Calculated properties

[r2SCAN+U shifted to the HSE06 gap] AgVO5As (C2/c, No. 15): theoretical energy difference ΔE (absorption onset minus band gap) = 0.02 eV, absorption threshold for vertical transitions at α = 10 μm⁻¹ = 1.90 eV, α_direct at λ = 589 nm = 9.9 per μm, ideal solar cell efficiency η (thickness L = 0.5 μm, direct absorption) = 25.7 %
[r2SCAN+U] Cs2TlMoF6 (Fm-3m): bulk modulus = 39 GPa
[r2SCAN+U] Pu2SeF4 (R-3m, No. 166): Bader volume averaged over Pu sites = 17.9 Å3, Bader volume averaged over Se sites = 30.5 Å3, Bader volume averaged over F sites = 11.4 Å3
[r2SCAN] Hf3SiC (Cmcm, No. 63): hafnium 5d occupation number per atom = 3.0, hafnium 5d band centre (filled states only, Fermi level at zero) = -2.43 eV, silicon 3p occupation number per atom = 3.0, silicon 3p band centre (filled states only, Fermi level at zero) = -2.93 eV, carbon 2p occupation number per atom = 3.3, carbon 2p band centre (filled states only, Fermi level at zero) = -3.38 eV
[r2SCAN] Zn2RuCa2 (Immm, No. 71): ruthenium 4d occupation number per atom = 8.2, ruthenium 4d band centre (filled states only, Fermi level at zero) = -1.29 eV, zinc 3d occupation number per atom = 10, zinc 3d band centre (filled states only, Fermi level at zero) = -7.20 eV
[r2SCAN] Ca2AgSn (P4/mmm): silver 4d occupation number per atom = 9.9, silver 4d band centre (filled states only, Fermi level at zero) = -4.66 eV, tin 5s occupation number per atom = 1.7, tin 5s band centre (filled states only, Fermi level at zero) = -7.10 eV, tin 5p occupation number per atom = 3.9, tin 5p band centre (filled states only, Fermi level at zero) = -1.70 eV
[r2SCAN] IrNiGe (Pnma, No. 62): closest Ni–Ge contact distance = 2.44 angstrom, closest Ir–Ge contact distance = 2.46 angstrom
[r2SCAN] SrYGa3 (Cmcm): first-neighbor distance r(Ga–Ga) = 2.46 angstrom, closest Y–Ga contact distance = 3.04 angstrom, closest Sr–Ga contact distance = 3.35 angstrom